First-principles data

compound	space group	system	method	remark	ideal work of separation to form two relaxed surfaces [J/m²]
Co	P6₃/mmc	cleavage through a sheet of As on Co sites in the (0001) plane, As areal density 4.78 nm⁻², i.e. 1 per 4 in-plane primitive cells, uncharged cell, interlayer spacing 1.98 Å at the cut	PBEsol	not checked against measurements	4.01
Cu	Fm-3m	cleavage through a sheet of Si on Cu sites in the (111) plane, 4.52 Si per nm² or 1 per 4 primitive cells of the plane, neutral cell, cut between atomic planes 2.06 Å apart	RPBE on rescaled r²SCAN geometries	not checked against measurements	2.01